First-principles data

Q: What does r2SCAN give for C49 titanium digermanide?
A: The majority-minus-minority spin polarisation of the current is 0.00 %, the smallest unscreened plasma frequency for any polarisation direction is 1.92 eV, the maximum plasma frequency over all directions is 3.43 eV, the ρ0λ is 26.4 10⁻¹⁶ Ω m², the ρλ figure of merit along the optimum axis is 20.4 10⁻¹⁶ Ω m² and the ρλ along the worst axis is 50.0 10⁻¹⁶ Ω m².

Q: What does HSE06 give for Rb2NiP2 (space group Cmcm)?
A: The theoretical direct gap Eg^dir is 2.00 eV and the theoretical electronic band gap Eg with SOC included is 1.87 eV.

Task: estimate the Boltzmann equation in PET-MAD, on a structure that the potential relaxed and DFT didn't result for B (boron) (space group R-3m) (temperature: 300).
Answer: ratio of coherences' conductivity κC to total lattice thermal conductivity at 300 K (Boltzmann equation, machine-learned force field) 0.38 %, four-phonon scattering rate normalized to the total rate for heat-carrying phonons at 300 K (BTE with MLP force constants) 3.4 %, mean free path above which phonons carry half of the heat at 300 K (Boltzmann transport, machine-learned potential) 187.3 nm, a-axis lattice thermal conductivity at 300 K (BTE, machine-learned potential) 91.71 W m⁻¹ K⁻¹, κL along b at 300 K (BTE, MLIP) 91.71 W m⁻¹ K⁻¹ and c-axis lattice thermal conductivity at 300 K from the Boltzmann transport equation with a machine-learned potential 112.58 W m⁻¹ K⁻¹
When B (phase not stated) is measured, the thermal conductivity is 27 W/(m K) (300 K).

Task: estimate the r2SCAN+rVV10 result for CaGa2(0001) surface (space group P6_3/mmc).
Answer: surface energy σ 1.08 J/m²

Q: What does r2SCAN give for Rb2Mg2Si2O7 (space group P-31m)?
A: The bulk elastic modulus is 120 GPa.

Q: What does r2SCAN give for Ru3AlSi2 (space group Pmma)?
A: The shear modulus G is 127 GPa and the tensile modulus is 327 GPa.

Q: What does r2SCAN+rVV10 give for AgTe5(021) surface (space group Cmcm)?
A: The work function is 4.71 eV.

Task: estimate the RPBE result for NdMo6Te8 (space group R-3) (compare: mixture) (remark: 4f levels left out).
Answer: V_RPBE 26.07 A^3/atom and energy of formation E_f at the RPBE level -0.352 eV/atom

Q: What does r2SCAN give for La3Al2(101) surface (space group Imm2)?
A: The surface energy σ is 0.99 J/m².

Q: What does HSE06 give for rhombohedral cuprous ferrite (temperature: 300)?
A: The 4ph share of the total scattering rate of heat-carrying phonons at 300 K (HSE06 phonon BTE) is 11.0 % and the Λ50 at 300 K (phonon BTE, HSE06) is 125.9 nm.

Task: estimate the r2SCAN result for manganotapiolite (manganese tantalate).
Answer: shear modulus G 90 GPa and tensile modulus 233 GPa

Q: What does r2SCAN give for the (132) face of La2Zr2O7 (lanthanum zirconate) (space group C2/m)?
A: The surface energy σ is 1.01 J/m².